Within a mean-field microkinetic model on optB88-vdW//rev-vdW-DF2 (worse than guessing on published processes), thermal atomic layer deposition of ruthenium on Ru(10-11) from Ru(dmpd)2, O3 and H2 dosed in that order (doses: 10 Pa for 2 s then 100 Pa for 10 s then 100 Pa for 10 s, with 5 s purges, dmpd: 2,4-dimethylpentadienyl) (remark: this model missed its lab check; the model has no sink for the precursor's carbon, so any that stays limits growth; saturation is unsure, as dense layers rebuild the surface; self-limited growth) is found to have a net Ru growth per cycle (200 °C) of 1.1 atoms/nm², a net Ru growth per cycle (300 °C) of 0.64 atoms/nm² and a net Ru growth per cycle (400 °C) of 0.60 atoms/nm².